Simulation summary

According to r2SCAN, a Zn atom (bonded to 4 O; 3.59 Å from the defect) at an O vacancy (charge 0; the missing O was bonded to 3 In and 1 Ga; nearest metals In at 1.6 Å, In at 2.2 Å, In at 2.5 Å, Ga at 2.6 Å and Zn at 3.4 Å) in amorphous InGaZnO4 of low density (4.75 g/cm³) (remark: such values missed their lab check; a learned potential made the glass) has a C_Q (e²qQ/h) of ⁶⁷Zn of 31.8 MHz and an asymmetry parameter of the nuclear quadrupole interaction of 0.83.